At the r2SCAN+rVV10 level, a neutral Cu vacancy in Ca2CuSbTe (P63/mmc) shows a change of the net moment by a vacancy of 0.00 μB.

According to r²SCAN, a neutral silicon monovacancy in β-SiC has a change of the net moment by a vacancy of 0.00 μB.

According to r²SCAN, a neutral oxygen monovacancy in KSr15Ir8Ta8O48 (P1, no. 1) has a change of the net moment by a vacancy of 0.87 μB.

At the r2SCAN+rVV10 level, a neutral selenium monovacancy in spinel MgSc2Se4 shows a change of the net moment by a vacancy of 0.00 μB.

At the r2SCAN+rVV10 level, a neutral silver monovacancy in AgCd2AlS4 (Pmn21, no. 31) shows a change of the net moment by a vacancy of 0.00 μB.

According to r2SCAN+rVV10, a neutral silver monovacancy in TlAgHg2S4 (Pmn21, no. 31) has a change of the net moment by a vacancy of 0.00 μB.

At the r²SCAN level, a neutral indium monovacancy in Ba5In3HfTa3O18 (C2/m, no. 12) shows a change of the net moment by a vacancy of 1 μB.

According to r2SCAN+rVV10, a neutral oxygen monovacancy in BaY2O2 (I4/mmm, no. 139) has a change of the net moment by a vacancy of 0.00 μB.

According to r²SCAN, a neutral Ba vacancy in BaPtSb (I41md) has a change of the net moment by a vacancy of 0.00 μB.

According to r²SCAN, a neutral indium monovacancy in InGaF4 (Pnma, no. 62) has a change of the net moment by a vacancy of 0.00 μB.

According to r²SCAN, a neutral oxygen monovacancy in K2PbO2 (P-1, no. 2) has a change of the net moment by a vacancy of 0.00 μB.

At the r2SCAN+rVV10 level, a neutral selenium monovacancy in 1T-SnSe2 shows a change of the net moment by a vacancy of 0.00 μB.

At the r2SCAN+U level, a neutral manganese monovacancy in Mn5Ti(PO4)6 (P1, no. 1) shows a change of the net moment by a vacancy of -5 μB.

At the r²SCAN level, a neutral gallium monovacancy in In2GaN3 (Cmc21, no. 36) (remark: unsure) shows a change of the net moment by a vacancy of 0.00 μB.

At the r²SCAN level, a neutral Pd vacancy in ScHfPd2 (Fm-3m) shows a change of the net moment by a vacancy of 0.00 μB.

According to r²SCAN, a neutral Cu vacancy in CuAu3Be4 (R3) has a change of the net moment by a vacancy of 0.00 μB.